DFT results

monoclinic Ni3Sn4 [C2/m], dilute limit of Zn doping | DFT-r2SCAN (remark: it replaces Ni) | enthalpy of solution at saturation: 0.46 eV | volume difference relative to the pure host: 7.7 Å³ per solute atom
orthorhombic FeB4 [Pnnm], dilute limit of Cr doping | DFT-r2SCAN (remark: it replaces Fe) | enthalpy of solution at saturation: -0.10 eV | volume difference relative to the pure host: 1.9 Å³ per solute atom | impurity magnetic moment: 0.7 Bohr magnetons
orthorhombic Sc4GeS2 [Cmcm], dilute limit of Ba doping | DFT-r2SCAN (remark: it replaces Sc) | enthalpy of solution at saturation: 2.10 eV | volume difference relative to the pure host: 25.2 Å³ per solute atom
hexagonal Hf3Cu4Si2 [P-62m], dilute limit of Ga doping | DFT-r2SCAN (remark: it replaces Si) | enthalpy of solution at saturation: -0.04 eV | volume difference relative to the pure host: 2.3 Å³ per solute atom